Calculated properties

Within RPBE + transition-state theory with r²SCAN vibrations, an adatom of iridium on the (011)-oriented surface of MnP-type IrSi terminated by silicon atoms (ideal bulk truncation, energetically most favorable termination) (remark: the same calculation in r2SCAN missed its lab check on pure metals' adatoms; the perfect crystal would probably distort at 0 K; the crystal distorts easily, so it may depend on the cell) is found to have a log10 of the defect diffusivity perpendicular to [100] in cm²/s at 300 °C of -13.8.

Al on Nb's site paired with one Nb vacancy in Al3Nb [I4/mmm] (D022 structure) was studied in PBEsol + transition-state theory with r²SCAN vibrations (remark: the same calculation in r2SCAN missed its lab check on diffusion in compounds), where its log10 D_defect (cm²/s) at 300 °C, in-plane (⊥ c) equals -39.8.